Crystal & System & Functional & Remark & Soft-mode frequency along a [cm-1] & Soft-mode frequency along b [cm-1] & Soft-mode frequency along c [cm-1] & Soft-mode share of the ionic permittivity along a & Soft-mode share of the ionic permittivity along b & Soft-mode share of the ionic permittivity along c \\
\hline
rutile cell of 8 TiO$_2$ formula units with 2 Ti replaced with Ga and 1 O atom removed & lowest-energy site configuration examined, film of (001) orientation biaxially strained to +2%, P1 space group, axes as in ideal rutile with b ≥ a & r2SCAN+rVV10 & this method missed its lab check; the cell is polar, so this may be a frozen ferroelectric's response; r2SCAN+rVV10 missed a lab check of how strain shifts anatase's soft mode; undoped rutile TiO2 comes out much too soft & 65 & 65 & 147 & 0.17 & 0.33 & 0.27 \\
(111)-oriented SrTiO$_3$/SrZrO$_3$ perovskite superlattice & 2 and 2 cation planes in turn, stress-free, space group Pc, pseudocubic axes a ≤ b ≤ c & DFT-PBEsol & the same calculation in r2SCAN+rVV10 missed its lab check; omits the quantum motion that keeps real SrTiO3 non-polar & 87 & 68 & 68 & 0.28 & 0.43 & 0.43 \\
rutile TiO$_2$ with 1 Ti replaced by La and 1 interstitial hydrogen in a supercell of 8 formula units & most stable configuration found, cell and ions fully relaxed, P1 symmetry, ideal rutile axes (a ≤ b) & r2SCAN+rVV10 & this method missed its lab check; the rutile cell is partly reconstructed; undoped rutile TiO2 comes out much too soft & 232 & 232 & 118 & 0.35 & 0.44 & 0.20 \\
8-formula-unit anatase TiO$_2$ cell containing 1 P_Ti and 1 N_O & most stable of the configurations tested, unstressed, P1 space group, axes in the ideal anatase setting with a ≤ b & DFT-PBEsol & the same calculation in r2SCAN+rVV10 missed its lab check; the cell is polar, so this may be a frozen ferroelectric's response & 127 & 105 & 314 & 0.11 & 0.12 & 0.18 \\
(101)-oriented TiO$_2$/GeO$_2$ superlattice in the rutile structure & alternating 2 and 1 cation planes, zero stress, space group P21/c, ideal rutile axes & r2SCAN+rVV10 & this method missed its lab check; undoped rutile TiO2 comes out much too soft & 259 & 147 & 211 & 0.70 & 0.12 & 0.22 \\
SrSnO$_3$ with the perovskite structure & (111) film at 0% biaxial strain, space group Pnma, pseudocubic axes a ≤ b ≤ c & r2SCAN+rVV10 & this method missed its lab check; r2SCAN+rVV10 missed a lab check of how strain shifts anatase's soft mode & 149 & 151 & 151 & 0.30 & 0.15 & 0.15 \\
TiO$_2$ in the anatase structure with Ti-site substitution of 3 Ge per 8 f.u. & one special quasirandom structure, stress-free, space group P2, axes of the ideal anatase cell ordered a ≤ b & DFT (LDA) & the same calculation in r2SCAN+rVV10 missed its lab check & 291 & 291 & 325 & 0.22 & 0.22 & 0.16 \\
RP-phase Sr$_3$Ti$_2$O$_7$ co-doped with 1 La at the Sr site and 1 Al at the Ti site per 2 f.u. & lowest arrangement found, stress-free, space group Amm2, the ideal Ruddlesden-Popper cell's axes a ≤ b & r2SCAN+rVV10 & this method missed its lab check; functionals disagree on whether it's polar & 158 & 158 & 207 & 0.19 & 0.19 & 0.11 \\
rutile cell of 12 TiO$_2$ formula units with 2 Ti replaced with Bi and 1 O atom removed & most favorable arrangement found, cell and ions relaxed, space group Pm, axes referred to ideal rutile, a ≤ b & r2SCAN+rVV10 & this method missed its lab check; the rutile cell is partly reconstructed; the rutile cell can't hold a distortion that may lower it; functionals disagree on whether it's polar; the cell is polar, so this may be a frozen ferroelectric's response; its symmetry isn't settled; undoped rutile TiO2 comes out much too soft & 12 & 12 & 110 & 0.33 & 0.33 & 0.21 \\
a (001) superlattice of rutile TiO2 and ZrO2 & 7 and 1 cation planes in turn, stress-free, space group Pmna, the ideal rutile cell's axes a ≤ b & r2SCAN+rVV10 & this method missed its lab check; undoped rutile TiO2 comes out much too soft & 51 & 51 & 74 & 0.25 & 0.25 & 0.64 \\
Ta-substituted BaTiO$_3$ perovskite (2 Ta replacing Ti, 1 Ba vacancy, 8-f.u. cell) & stress-free monoclinic Cm phase, most stable ordering found, pseudocubic frame with a ≤ b ≤ c & DFT-PBEsol & the same calculation in r2SCAN+rVV10 missed its lab check; the cell is polar, so this may be a frozen ferroelectric's response & 88 & 88 & 119 & 0.12 & 0.12 & 0.21 \\
rutile cell of 16 TiO$_2$ formula units with 2 Ti replaced with Al and 1 O atom removed & lowest arrangement found, stress-free, space group Fmm2, the ideal rutile cell's axes a ≤ b & DFT (LDA) & the same calculation in r2SCAN+rVV10 missed its lab check; functionals disagree on whether it's polar; the cell is polar, so this may be a frozen ferroelectric's response; undoped rutile TiO2 comes out much too soft & 84 & 84 & 56 & 0.38 & 0.38 & 0.72 \\
Zn-doped anatase TiO$_2$ with 1 Zn substituting for Ti and 1 oxygen vacancy per 16 formula units & minimum-energy configuration among those sampled, fully optimized, Pm symmetry, axes as in undistorted anatase, ordered a ≤ b & DFT (LDA) & the same calculation in r2SCAN+rVV10 missed its lab check; the cell is polar, so this may be a frozen ferroelectric's response & 260 & 248 & 333 & 0.26 & 0.40 & 0.57 \\
rutile TiO$_2$ with 1 Ti replaced by Sn in a supercell of 8 formula units & fully strained epitaxial (101) film on SnO$_2$, P1 phase, ideal rutile axes & DFT-PBEsol & the same calculation in r2SCAN+rVV10 missed its lab check; for one orientation of the dopants; the cell is polar, so this may be a frozen ferroelectric's response; r2SCAN+rVV10 missed a lab check of how strain shifts anatase's soft mode; undoped rutile TiO2 comes out much too soft & 79 & 79 & 102 & 0.23 & 0.12 & 0.42 \\
CaHfO$_3$ with the perovskite structure & epitaxial (111) film, 0% in-plane biaxial strain, P21/c symmetry, axes a$_{pc}$ ≤ b$_{pc}$ ≤ c$_{pc}$ & r2SCAN+rVV10 & this method missed its lab check; r2SCAN+rVV10 missed a lab check of how strain shifts anatase's soft mode & 87 & 187 & 187 & 0.29 & 0.26 & 0.26 \\
perovskite BaTiO3 with 1 Ca for Ti and 1 O vacancy in 8 formula units & lowest arrangement found, stress-free, space group P1, pseudocubic axes a ≤ b ≤ c & r2SCAN+rVV10 & this method missed its lab check; a lower form of the perovskite cell exists; functionals give different space groups; the cell is polar, so this may be a frozen ferroelectric's response & 52 & 152 & 164 & 0.35 & 0.13 & 0.16 \\